First-principles data

According to r2SCAN+rVV10 on rescaled r2SCAN geometries, one nitrogen atom captured by a single vacancy in V (Im-3m, No. 229) (vacancy creation plus N insertion beside 5 V, NH₃ dissociating to supply N and give off H₂) (remark: not checked against measurements; run without spin, though r2SCAN would give the crystal moments; a site further from the vacancy may bind it more) has a solution energy E_sol excluding zero-point energy of 0.43 eV and a zero-point-corrected dissolution energy (zero-point term from r²SCAN) of 0.01 eV. At the RPBE on rescaled r2SCAN geometries level, one boron atom captured by a single vacancy in Rh (Fm-3m, No. 225) (vacancy creation plus B insertion beside 5 Rh, B₂H₆ dissociating to supply B and give off H₂) (remark: not checked against measurements) shows a solution energy E_sol excluding zero-point energy of 1.10 eV and a zero-point-corrected dissolution energy (zero-point term from r²SCAN) of 0.75 eV. At the rev-vdW-DF2 on r2SCAN+rVV10 geometries level, one HCl molecule in a-SiC:H (42 at.% H, Si₄₀C₄₄H₆₀) (deepest energy well in a single cell, centered 1.76 Å from the closest atom of the undisturbed matrix, with a closest H–H contact of 1.44 Å) (remark: not checked against measurements; the glass is a bond-switching model; for the intact gas, which may also react with the glass) shows an incorporation energy E_inc (free-gas reference, negative means bound) of 0.34 eV. According to HSE06 on r2SCAN geometries, Pb interstitial in hydrogenated amorphous silicon carbonitride (a-SiCN:H, 39 at.% H) (q = +2, midgap Fermi level, mean over the most stable site in each supercell) (remark: not checked against measurements; the glass is a bond-switching model; the glass settled further in some cells) has a solution energy (atomic Pb reference) of 0.46 eV. According to r2SCAN meta-GGA, Mo incorporated on the Al sublattice in Al₂Cu (I4/mcm, No. 140) (chemical-potential range limited by precipitation of the pure elements or by vacancies forming spontaneously, without other compounds as competing phases) (remark: not checked against measurements) has a defect formation energy of dissolved Mo, Cu-rich chemical potentials, bulk Mo reference of 0.45 eV and a defect formation energy of dissolved Mo, Al-rich chemical potentials, bulk Mo reference of 0.69 eV. According to r2SCAN meta-GGA, Sb interstitial in hydrogenated amorphous silicon carbonitride (a-SiCN:H, 39 at.% H) (q = +1, midgap Fermi level, mean over the most stable site in each supercell) (remark: not checked against measurements; the glass is a bond-switching model; the glass settled further in some cells) has a solution energy referenced to bulk Sb of 2.38 eV and a solution energy (atomic Sb reference) of -0.17 eV. At the PBE0-D3(BJ) on r2SCAN+rVV10 geometries level, one Xe atom in non-crystalline silicon oxycarbide containing 9 atom % C but no H (simulation cell Si₄₂C₁₀O₆₄) (most stable site in a single supercell, center 3.45 Å from the nearest unperturbed host atom, shortest guest–host distance d(Xe–O) = 3.46 Å) (remark: not checked against measurements; the glass is a bond-switching model) shows an incorporation energy E_inc (free-gas reference, negative means bound) of -0.46 eV. At the rev-vdW-DF2 on r2SCAN+rVV10 geometries level, one Ar atom in a-SiO₂ (most stable site in a single supercell, center 3.38 Å from the nearest unperturbed host atom, shortest guest–host distance d(Ar–O) = 3.40 Å) (remark: not checked against measurements; a learned potential made the glass) shows an incorporation energy E_inc (free-gas reference, negative means bound) of -0.22 eV. At the RPBE on r2SCAN geometries level, Sn on Si's site in WSi2 (I4/mmm) (rich limits set by the pure elements or spontaneous vacancies, ignoring other compounds) (remark: not checked against measurements; may not be converged with the cell's size) shows a defect formation energy of dissolved Sn, W-rich chemical potentials, bulk Sn reference of 1.84 eV and a defect formation energy of dissolved Sn, Si-rich chemical potentials, bulk Sn reference of 2.29 eV. At the RPBE on r2SCAN geometries level, interstitial Mg in TaSi2 (P6222) (remark: not checked against measurements; it pushes an atom of Si off its site) shows a solution energy of Mg relative to bulk Mg of 5.11 eV. According to r2SCAN+rVV10 on r2SCAN geometries, an extra Sr atom in organosilicate glass (SiCOH) with CH₂ as a quarter of its bridges (q = +2, midgap Fermi level, mean over the most stable site in each supercell) (remark: not checked against measurements; the glass is a bond-switching model) has a solution energy referenced to bulk Sr of -1.38 eV and a solution energy (atomic Sr reference) of -3.35 eV. According to rev-vdW-DF2 on r2SCAN+rVV10 geometries, one H2O molecule in a-AlN (most stable site in a single supercell, center 1.77 Å from the nearest unperturbed host atom, shortest guest–host distance d(H–N) = 1.47 Å) (remark: not checked against measurements; a learned potential made the glass; bonds of the glass change; for the intact gas, which may also react with the glass) has an incorporation energy E_inc (free-gas reference, negative means bound) of 1.74 eV. According to r2SCAN+rVV10 on r2SCAN geometries, Ir_i in amorphous SiO₂ (q = +1, midgap Fermi level, mean over the most stable site in each supercell) (remark: not checked against measurements; a learned potential made the glass) has a solution energy referenced to bulk Ir of 5.56 eV and a solution energy (atomic Ir reference) of -2.01 eV. According to r2SCAN meta-GGA, Mo incorporated on the Si sublattice in NiSi (Pnma, No. 62) (chemical-potential range limited by precipitation of the pure elements or by vacancies forming spontaneously, without other compounds as competing phases) (remark: not checked against measurements) has a defect formation energy of dissolved Mo, Ni-rich chemical potentials, bulk Mo reference of 1.95 eV and a defect formation energy of dissolved Mo, Si-rich chemical potentials, bulk Mo reference of 2.89 eV. According to HSE06 on r2SCAN geometries, La_i in amorphous Si₂N₂O (q = +1, midgap Fermi level, mean over the most stable site in each supercell) (remark: not checked against measurements; a learned potential made the glass; the guest binds to a flaw of the glass in some cells; the glass settled further in some cells) has a solution energy (atomic La reference) of -6.62 eV. At the r2SCAN meta-GGA level, an isolated Cu atom dissolved in a-SiOₓ of composition x = 1.75 (q = +1, midgap Fermi level, mean over the most stable site in each supercell) (remark: not checked against measurements; the glass is a bond-switching model) shows a solution energy referenced to bulk Cu of 2.69 eV and a solution energy (atomic Cu reference) of -1.21 eV.